ScFeAl2 [#123], (110) surface, 6.2 Å slab
functional: GGA-PBEsol
N(E) within ~0.2 eV of EF: 1.235 states/eV per atom
largest atomic spin magnetic moment: 1.904 μB

RbKMgH4 [#107], (100) surface, 4.1 Å slab
functional: r²SCAN
E_vac − E_CBM: 0.38 eV

TaNbMoRh [#216], substitutional Au impurity at the Rh site (AuRh), 1 in every 8 substituted
functional: PET-OMat-S (machine-learned potential)
substitutional energy: 1.23 eV

YS2 [#12]
functional: MS0
remark: doubtful: it includes the strain energy of another functional's geometry
formation energy per atom: -1.96 eV per atom

Ta2O5 [Cmmm]
functional: PBEsol+U
theoretical largest gap near EF: 1.996 eV
theoretical electronic gap between occupied and empty levels: 1.996 eV
measured: Ta2O5 (phase not stated): band gap = 4.0 eV (n-type)

InAl2NP2 [#44], (100) surface, 7.5 Å slab
functional: SG4
remark: doubtful: it includes the strain energy of another functional's geometry
surface energy per unit area: 0.96 J m⁻²

FeZn2 [Cmcm], (001) surface, 4.2 Å film
functional: PBEsol+DMFT
theoretical energy band gap: 0.00 eV

Y4Al2O [#139], (100) surface, 9.1 Å slab
functional: SOGGA
remark: doubtful: it includes the strain energy of another functional's geometry
surface energy per unit area: 1.23 J m⁻²

Co3Cu4 [I4mm], (100) surface, 6.2 Å film
functional: r²SCAN+rVV10
remark: doubtful: it includes the strain energy of another functional's geometry
surface energy per unit area: 2.42 J m⁻²

W2TiVO8 [#10], neutral O-site vacancy (v_O) (next to 2 V and 1 W), supercell size: 24 atoms
functional: HSE12s
remark: not the ground state; doubtful: the run may have ended in a false, metastable or unconverged electronic or spin state
net spin magnetisation per cell: 6.5 μB
largest atomic spin magnetic moment: 2.007 μB

V5S4 [#87]
functional: r²SCAN+rVV10
N(E) within ~0.4 eV of EF: 0.593 states/eV per atom

Pd6Cu6In2Sn [#12]
functional: r²SCAN
N(E) within ~0.4 eV of EF: 0.359 states/eV per atom
formation energy referenced to the C2/m phases of Pd2Cu2Sn and Pd2Cu2In: 0.007 meV/atom